- pristine molybdenum (110) substrate, surface Mo atom (bonded to 10 Mo, and to C and O of the adsorbate; 0.1 Å above the adsorbate-free surface's top heavy atom) beside reacted COS (split into CO (on Mo) and S (on Mo)), areal coverage of 0.89 per square nanometer: r²SCAN ΔSCF on r²SCAN+rVV10 geometries (remark: its lab check passed, but had no case like this; other products may be lower) Mo 3d5/2 core-level binding energy relative to EF (calibrated against one experimental peak) 227.84 eV, Mo 3d5/2 CLS relative to the substrate component -0.05 eV, Mo 3d5/2 initial-state shift vs. the substrate line 0.07 eV, Mo 3d5/2 final-state shift vs. the substrate line -0.12 eV
- gas-phase dissociative ionization e⁻ + CrO2H(OiPr) → CrO2(OiPr)⁺ (rearranged) + H + 2 e⁻: r²SCAN-D4//ωB97X-D3(BJ) (remark: not checked against measurements) thermochemical onset at 0 K 10.47 eV
- dissociative electron capture by gaseous RuH(PF₃)₃ to give Ru(PF₃)₃ + H⁻: r²SCAN-D4//ωB97X-D3(BJ) (remark: not checked against measurements; a ground state's spin is unsure) thermochemical onset at 0 K 2.13 eV
- clean (0001) surface of ruthenium, full inhibitor layer of trimethylamine (bound by NMe3 → C3H8N* + ½ H2), 1.57 nm² supercell, coverage of 3.2 molecules/nm²: r²SCAN+rVV10 diameter of the largest gap after removing the most weakly bound molecule 3.9 Å, fraction of surface area covered by the molecules' vdW spheres 0.82, maximum pinhole diameter 2.3 Å, mean z_top of the molecules above the surface 4.0 Å
- gas-phase reaction As(OMe)3 + H2O → As(OH)(OMe)2 + MeOH: ωB97M(2)//PBE0-D3(BJ) (remark: not checked against measurements) enthalpy change of the reaction at 298 K 1.4 kJ/mol
- Si-doped Ge (Fd-3m, 2.0×10²⁰ cm⁻³, 0.463 at.% substitutional Si), neutral dopants in a periodic supercell, undoped r2SCAN lattice parameters, without SOC, CBM taken at L: r2SCAN (remark: not checked against measurements) EV(doped) − EV(undoped) with the host cores aligned -0.003 eV, unfolded spectral weight of the valence band maximum 100 %, proportion of the VBM wavefunction residing on Si 0.3 %, energy shift of the bottom of the conduction band on doping, with the cores of the host atoms lined up 0.001 eV, retained spectral weight at the conduction band minimum (CBM) 100 %, projection of the CBM state onto Si 0.4 %
- zinc-blende InP in F4̄3m, yttrium incorporated on the indium sublattice, charge state q = 0: r²SCAN + T-matrix and Boltzmann transport (remark: this method missed its lab check) phonon thermal conductivity at 300 K and a defect density of 1 × 10¹⁷ cm⁻³ 64.0 W m⁻¹ K⁻¹, lattice thermal conductivity at 300 K for a defect concentration of 1 × 10¹⁸ cm⁻³ 61.8 W m⁻¹ K⁻¹, phononic thermal conductivity at 300 K with 1 × 10¹⁹ defects per cubic centimetre 49.4 W m⁻¹ K⁻¹, phonon thermal conductivity at 300 K and a defect density of 1 × 10²⁰ cm⁻³ 27.5 W m⁻¹ K⁻¹, 300 K lattice thermal conductivity at a defect density of 1E21 cm-3 12.6 W m⁻¹ K⁻¹
- gas-phase dissociative attachment (e + Re(OH)₃ → OH⁻ + Re(OH)₂): B2GP-PLYP-D3(BJ)//ωB97X-D3(BJ) (remark: not checked against measurements; includes a large, rough spin-orbit shift; a ground state's spin is unsure) thermochemical onset at 0 K 2.39 eV